Calculated properties

r2SCAN+rVV10 predicts that cubic LaSn3(110) covered by cubic YMg(110) has a work of separation of 2.01 J/m², a shortest distance across of 2.91 Å and a contact potential of -0.61 eV.
r2SCAN+rVV10 gives monoclinic La2Si2O7(011) covered by B2 ErMg(100) (remark: this method failed a lab check: work of separation) a work of separation of 1.25 J/m².
r2SCAN+rVV10 predicts that cubic CsPbF3(100) covered by hexagonal Zr(10-10) (remark: this method failed a lab check: work of separation) has a work of separation of 2.03 J/m².
r2SCAN+rVV10 gives zinc-blende BeTe(100) covered by cubic LaSb(100) (remark: this method failed a lab check: work of separation) a work of separation of 0.76 J/m².
r2SCAN+rVV10 gives hexagonal MoSe2(0001) covered by orthorhombic P(010) a work of separation of 0.38 J/m², a shortest distance across of 3.47 Å and an interface dipole of 0.08 eV.
r2SCAN+rVV10 gives rhombohedral KNdTe2(10-14) covered by tetragonal Ba2PbO4(001) a work of separation of 0.70 J/m², a shortest distance across of 2.12 Å and an interface dipole of -2.69 eV.
r2SCAN+rVV10 predicts that C-type Dy2O3(110) covered by tetragonal Sn(101) (remark: this method failed a lab check: work of separation) has a work of separation of 0.91 J/m².
r2SCAN+rVV10 predicts that cubic ZnSe2(100) covered by hexagonal SrCuAs(10-10) has a work of separation of 0.87 J/m², a shortest distance across of 2.36 Å and an interface dipole of -0.54 eV.
r2SCAN+rVV10 predicts that monoclinic AlNbO4(110) covered by rhombohedral Y6WO12(10-11) has a work of separation of 1.81 J/m², a shortest distance across of 1.86 Å and an interface dipole of -1.23 eV.
r2SCAN+rVV10 predicts that tetragonal Si3Ge(210) [diamond structure (310)] covered by trigonal Ti2O(01-11) (remark: this method failed a lab check: work of separation) has a work of separation of 2.54 J/m².
r2SCAN+rVV10 gives cubic YMg(110) covered by pyrochlore Bi2Ru2O7(110) a work of separation of 5.37 J/m², a shortest distance across of 1.95 Å and a contact potential of 1.34 eV.
r2SCAN+rVV10 predicts that cubic AlAs(111)A covered by trigonal MgI2(0001) has a work of separation of 0.29 J/m², a shortest distance across of 3.36 Å and an interface dipole of -0.70 eV.